{"formula": "In-Ga-Zn oxide (amorphous, 1:4:1 metal atomic ratio)", "case": "O atom (bonded to 2 Ga and 1 Zn at 1.84 to 1.96 Å), defect-free, melt-quenched sample 1", "xc": "LAK on r2SCAN geometries", "remark": "such values missed their lab check; a learned potential made the glass", "C_Q (e²qQ/h) of ¹⁷O [MHz]": 6.22}
{"formula": "In-Ga-Zn oxide (amorphous, 2:1:1 metal atomic ratio)", "case": "Ga atom (bonded to 5 O; 3.88 Å from the defect) at an O vacancy holding two H (charge +2; as one H on metal and a hydroxyl; the missing O was bonded to 1 In, 1 Ga and 2 Zn; nearest metals In at 1.8 Å, Zn at 2.0 Å, Zn at 2.2 Å, Ga at 2.4 Å and Zn at 3.6 Å)", "xc": "r2SCAN meta-GGA", "remark": "such values missed their lab check; a learned potential made the glass", "C_Q (e²qQ/h) of ⁷¹Ga [MHz]": 15.0, "quadrupolar asymmetry": 0.48}
{"formula": "one Sr atom on free-standing graphene with a six-atom hole (one ring) whose 6 rim atoms are replaced by O", "case": "where it lands, in a periodic sheet of 66 atoms", "xc": "r2SCAN+rVV10", "WF, atom side [eV]": 3.11}
{"formula": "gaseous Rh(hfac)(cod)⁺", "case": "cation of: (1,5-cyclooctadiene)(hexafluoroacetylacetonato)rhodium", "xc": "ωB97M-V//ωB97X-D3(BJ)", "2S+1 (ground state)": 2}
{"formula": "corundum (Al2O3)", "case": "complex of substitutional C on the Al site and a vacant O site (C_Al–Va_O), charge +3, atom: O with 1 C at 1.29 Å and 2 Al at 2.00 to 2.01 Å, 1.3 Å from the defect", "xc": "HSE06 ΔSCF on r2SCAN geometries", "remark": "such values missed their lab check", "ΔE_B(O 1s) relative to the perfect crystal [eV]": 3.56}
{"formula": "V single atom on pristine 1H-phase MoSe2 monolayer, free-standing", "case": "at the site where it adsorbs", "xc": "r2SCAN+rVV10", "Bader charge of V [e]": 0.93, "local magnetic moment on the V atom from Hirshfeld partitioning [μB]": 3.25, "total spin magnetic moment [μB]": 5, "shortest V–Se interatomic distance [angstrom]": 2.41, "shortest V–Mo interatomic distance [angstrom]": 2.94}
{"formula": "amorphous InGaZnO4 quenched at 3 K/ps", "case": "In atom (bonded to 5 O; to 4 O without the defect; 2.39 Å from the defect) at interstitial H (charge -1; as a hydroxyl; nearest metals Ga at 2.4 Å, In at 2.4 Å, Zn at 2.4 Å, In at 2.7 Å and Ga at 3.4 Å)", "xc": "r2SCAN meta-GGA", "remark": "not checked against measurements; a learned potential made the glass; metals trap two of the electrons, and in HSE06 such forms are almost never as stable as charge +1; includes a lasting rearrangement of the glass; without the cell's charged background, about 0.2 eV higher per unit of positive charge; with the core hole its sign may differ", "In 1s XPS binding energy shift (initial-state approximation) referenced to the mean of all In sites in the defect-free film [eV]": 0.54, "initial-state contribution to the In 1s binding energy shift, referenced to the same atom with no defect present [eV]": -0.13}
{"formula": "In-Ga-Zn oxide (amorphous, 3:2:1 metal atomic ratio)", "case": "O atom (bonded to 3 In; to 3 In and 1 Ga without the defect; 3.53 Å from the defect) at interstitial H (charge -1; as a hydroxyl; nearest metals In at 2.6 Å, In at 2.7 Å, In at 2.9 Å, In at 2.9 Å and Ga at 3.2 Å)", "xc": "r2SCAN meta-GGA", "remark": "such values missed their lab check; a learned potential made the glass; it may ionize in a larger cell; metals trap two of the electrons, and in HSE06 such forms are almost never as stable as charge +1", "C_Q (e²qQ/h) of ¹⁷O [MHz]": -3.41, "quadrupolar asymmetry": 0.72}
{"formula": "α-cristobalite SiO2(101) at a surface fluorine density of 4.9 nm⁻²", "case": "reaction Si* + F* + iPrOH(g) → Si(OiPr)* + HF(g) at a top Si atom (originally bonded to 3 O and 1 F), 1.63 nm² surface cell", "xc": "ωB97M-V//r2SCAN+rVV10", "remark": "not checked against measurements", "ΔE of ligand uptake [eV]": 0.11}
{"formula": "Ni", "sg": "Fm-3m", "case": "Rh on Ni's site", "xc": "RPBE", "remark": "this method missed its lab check", "relaxation volume ΔV_rel [Å3]": 4.1, "slope of the defect formation energy versus biaxial strain in the (111) plane (tensile positive) [meV/%]": -64, "strain derivative of the defect formation energy under uniaxial tension along [100] [meV/%]": -13}
{"formula": "cyclo[C(CHCH2)CHCHCHCH]* → cyclo[C(CHCH)CHCHCHCH]* + H* on Rh(211)", "xc": "rev-vdW-DF2", "remark": "this method missed its lab check", "energy barrier for the surface reaction from the adsorbed initial state [eV]": 0.75}
{"formula": "SiO2/4H-SiC (polar faces, model 3)", "case": "added F atom (bonded to 1 C at 1.43 Å; 0.7 Å into the amorphous SiO2 from the interface at the C face (000-1) of 4H-SiC) at a C dangling bond (backed by three Si) with added F (charge 0; at the interface at the C face (000-1) of 4H-SiC) in a stack", "xc": "HSE06 ΔSCF", "remark": "atoms' shifts narrowly missed their lab check; one small model of the interface", "F 1s BE (vs. 4H-SiC VBM, calibrated to one measured line) [eV]": 684.03}
{"formula": "Si", "sg": "#227", "case": "substitutional Au on the Si site at the Lomer dislocation core, Burgers vector 1/2⟨110⟩, line along ⟨110⟩, glide plane (001), core structure: 5/7 ring, one defect per 15.4 Å of line", "xc": "r2SCAN meta-GGA", "remark": "not checked against measurements; the crystal between the cell's cores is strongly sheared", "(0/-1) transition level above the bulk valence band maximum for the defect at the dislocation core [eV]": 0.30, "bulk defect level (+1/0) above E_v [eV]": 0.14, "bulk defect level (0/-1) above E_v [eV]": 0.50}
{"formula": "In-Ga-Zn oxide (amorphous, 2:1:2 metal atomic ratio)", "case": "O atom (bonded to 3 In and 1 Zn; 3.44 Å from the defect) at interstitial H (charge +1; as a hydroxyl; nearest metals In at 2.5 Å, In at 2.7 Å, In at 2.8 Å, Zn at 2.8 Å and In at 2.9 Å)", "xc": "LAK on r2SCAN geometries", "remark": "such values missed their lab check; a learned potential made the glass; includes a lasting rearrangement of the glass", "C_Q (e²qQ/h) of ¹⁷O [MHz]": 1.45}
{"formula": "Mo(110), with half a layer of O in threefold hollows (2×1)", "case": "C atom (in C3H9Si; bonded to 3 H and Si; one of 3 alike) of reacted SiHMe3 (split into C3H9Si (on O) and H (on Mo)), coverage 0.89 per nm²", "xc": "PBEsol ΔSCF on r2SCAN+rVV10 geometries", "remark": "not checked against measurements; other products may be lower", "core-level C 1s binding-energy shift (relative to C bonded to 3 H and Si in gaseous SiHMe3, after adding the adsorbate-free surface's work function) [eV]": -0.72}
{"formula": "gas-phase dissociative ionization e⁻ + SiCl2(OMe) → SiCl2⁺ + OCH3 + 2 e⁻", "xc": "B2GP-PLYP-D3(BJ)//ωB97X-D3(BJ)", "remark": "not checked against measurements", "minimum energy thermochemically required for the reaction at 0 K [eV]": 12.60}
{"formula": "SiH4 adsorbed on GaAs(100)-(2×2), ending in As-S pairs", "case": "not dissociated, surface concentration 0.78E14 cm-2", "xc": "r2SCAN+rVV10", "remark": "not checked against measurements", "E_ad (negative values indicate attraction to the surface) [eV]": -0.30}
{"formula": "fcc Cu Σ5 (310)[001] symmetric tilt grain boundary with W segregant", "case": "areal solute density 1.24 atoms/nm²", "xc": "RPBE", "remark": "the same calculation in r2SCAN missed its lab check", "segregation energy at the most favorable segregation site, referenced to the lowest-energy bulk Cu site (negative means segregation is favorable) [eV]": -0.45}
{"formula": "zinc-blende SiGe", "sg": "F-43m", "case": "N on Si's site, an ordered alloy, charge +1, atom: N with 4 Ge at 2.12 to 2.13 Å, part of the defect", "xc": "r2SCAN ΔSCF", "remark": "such values missed their lab check; the reference defect: metastable, as the same atoms form a lower defect; one k-point can split like atoms by about 0.3 eV", "initial-state component of the N 1s XPS chemical shift, referenced to nitrogen substituting for silicon in the -1 charge state [eV]": 2.22}
{"formula": "bare Ru(0001) slab", "case": "surface Ru atom (bonded to H and 9 Ru, and to C of the adsorbate; 0.1 Å above the adsorbate-free surface's top heavy atom) beside the adsorbed product of the step RuCp2 → C10H9Ru* + H* (RuCp2 dissociates at a C-H bond of a ring), θ = 0.99 nm⁻²", "xc": "r2SCAN on r2SCAN+rVV10 geometries", "remark": "the product may have lower forms", "atoms-in-molecules (AIM) charge on Ru in the ground state [e]": 0.17, "Bader charge on Ru in the core-hole state, including the charge of the hole [e]": -0.15}
{"formula": "amorphous indium gallium zinc oxide (In:Ga:Zn = 1:1:2 in atomic ratio) with interstitial hydrogen", "case": "N = 162 atoms, sample 7", "xc": "r2SCAN + transition-state theory", "remark": "a learned potential made the glass; not checked against measurements", "proton/deuteron diffusivity ratio (100 °C)": 1.2, "proton/deuteron diffusivity ratio (200 °C)": 1.2, "proton/deuteron diffusivity ratio (300 °C)": 1.2, "proton/deuteron diffusivity ratio (400 °C)": 1.2}
{"formula": "hydroxylated m-HfO2(-111) with terminal and bridging OH coverages of 2.3 and 2.3 nm⁻²", "case": "C atom (in C9H17HfN2; bonded to 3 H and N; one of 4 alike) of the adsorbed product of the step O-H* + HfCp(NMe2)3 → O-Hf(C5H5)(NMe2)2* + HNMe2, θ = 0.76 nm⁻²", "xc": "PBEsol ΔSCF on r2SCAN+rVV10 geometries", "remark": "not checked against measurements; the product may have lower forms", "C 1s core-level shift relative to C bonded to 3 H and one N in gas-phase CpHf(NMe2)3 [eV]": -0.56}
{"formula": "gas-phase ion-pair formation e⁻ + GeMe3(StBu) → GeMe2(StBu)⁺ + CH3⁻ + e⁻", "xc": "PBE0-D3(BJ)//ωB97X-D3(BJ)", "remark": "not checked against measurements", "minimum energy thermochemically required for the reaction at 0 K [eV]": 9.23}
{"formula": "second intermediate in the aqueous cleavage of the Si-O bond of SiF3-OSiH3 (a cluster model of SiO2) by HF with H3PO4", "case": "3 further explicit waters, etchant at 1 mol/L, its parts already together, associative path; at this point: adduct", "xc": "ωB97M-V/SMD//B3LYP-D4", "Wiberg bond order (WBO) of the silicon–oxygen bond to the leaving group": 0.53, "IAO charge on the central Si atom [e]": 1.98, "net atomic charge of the leaving O from IAO population analysis [e]": -0.98}
{"formula": "a-Si3N4 with 4.3 NH2/nm² and 4.3 NH/nm²", "case": "MoCl5 adsorbed on a full inhibitor layer of trichloro(propyl)silane (bound by Si(nPr)Cl3 + H* → SiC3H7Cl2* + HCl; 2.6 per nm²), less one molecule per cell,, in-plane cell area 1.16 nm², pressure of the gas 10 Pa", "xc": "transition-state theory on HSE06-D3(BJ)//r2SCAN+rVV10", "remark": "not checked against measurements; one patch of a glass that a learned potential made; the slab has a lower form; with estimated vibrations", "log10 of the fractional coverage of physisorbed or chemisorbed intact molecules in equilibrium with the gas at 400 °C, not counting reactions": -7.9}
{"formula": "bare (010) surface plane of NiSi (Pnma indexing, shortest cell edge along b)", "case": "reaction aniline → NHPh* + H* (by N-H scission), 1.13 nm² supercell", "xc": "r2SCAN+rVV10", "remark": "the slab has a lower form", "Bader charge on the reacting Ni atom in the transition state [e]": -0.39, "Bader charge on the reacting N atom in the transition state [e]": -1.17, "Bader charge on the reacting H atom in the transition state [e]": 0.02}
{"formula": "In-Ga-Zn oxide (amorphous, 1:3:6 metal atomic ratio)", "case": "O atom (bonded to 1 Ga and 2 Zn; to 1 Ga and 3 Zn without the defect; 2.98 Å from the defect) at interstitial H (charge +1; as a hydroxyl; nearest metals Zn at 2.4 Å, Ga at 2.5 Å, Zn at 2.6 Å, Zn at 2.8 Å and Zn at 2.9 Å)", "xc": "r2SCAN meta-GGA", "remark": "not checked against measurements; a learned potential made the glass; without the cell's charged background, about 0.2 eV higher per unit of positive charge; with the core hole its sign may differ", "O 1s XPS binding energy shift (initial-state approximation) referenced to the mean of all O sites in the defect-free film [eV]": 0.04, "initial-state contribution to the O 1s binding energy shift, referenced to the same atom with no defect present [eV]": 0.03}
{"formula": "the reaction CCHCHCHCCC* → CCHCHCHC* + C2* on Al/Ni-terminated NiAl(110)", "xc": "rev-vdW-DF2", "breaking C–C bond length in the transition state [angstrom]": 2.05, "rigid-slab imaginary frequency at the first-order saddle point, given as a positive number [1/cm]": 302, "total net Bader charge of the adsorbed species in the TS geometry [e]": -3.33, "ZPE correction to the forward barrier [eV]": -0.07}
{"formula": "ZrO2", "sg": "Pca21", "case": "Ag on Zr's site", "xc": "HSE06 hybrid DFT", "d_NN(Ag–O) at q = +1 [angstrom]": 1.99, "silver displacement from the lattice site in the +1 charge state [angstrom]": 0.25, "d_NN(Ag–O) at q = 0 [angstrom]": 2.00, "silver displacement from the lattice site in the 0 charge state [angstrom]": 0.28, "d_NN(Ag–O) at q = -1 [angstrom]": 1.99, "silver displacement from the lattice site in the -1 charge state [angstrom]": 0.24}
{"formula": "ferroelectric orthorhombic (Pca2_1) Hf0.5Zr0.5O2(111) sandwiched between short-circuited V(111) electrodes", "case": "6 cation layers thick, ordered alloy, bcc V strained to match the film, abrupt interfaces, single domain, polarization referenced to cubic fluorite", "xc": "r2SCAN+rVV10", "remark": "not checked against measurements; an electrode reconstructed", "out-of-plane polarization at the film center normalized to the bulk value [%]": 105}
{"formula": "ZnO, layered hexagonal structure, planar layers (constrained)", "case": "in-plane lattice fixed to that of wurtzite (0001) at 0% biaxial strain", "xc": "DFT (PBEsol)", "remark": "not checked against measurements", "a lattice parameter [angstrom]": 3.229, "lattice parameter c [angstrom]": 4.892}
{"formula": "organosilicate glass (SiCOH) with two methyl groups to three Si (modelled as Si27C18O45H54)", "case": "reaction Si-O + H2 → Si-H + H-O of one molecule with one Si-O bond, at one 1.64 Å bond picked as typical, with the attacked Si bonded to 3 O and 1 C, and the leaving O to 2 Si at an angle of 134° to the bond", "xc": "r2SCAN on r2SCAN+rVV10 geometries", "remark": "barely checked against measurements; the glass is a bond-switching model; probably about 0.2 eV too low, to judge by coupled cluster on molecules", "reaction barrier measured from the free molecule and the empty glass [eV]": 2.82, "barrier to reaction from the molecule's energetically most favourable state beside the bond [eV]": 2.83}